DFT results

NbRbS₃ (Amm2)
functional: PBEsol
formation energy: -1.03 eV/atom

In3Al4P3As4 (R3m), -1.6% uniaxial strain along [0001]
functional: PET-OMat-S (machine-learned potential)
energy relative to the unstrained cell: 2.197 meV/atom
uniaxial stress, positive in tension: -1.783 GPa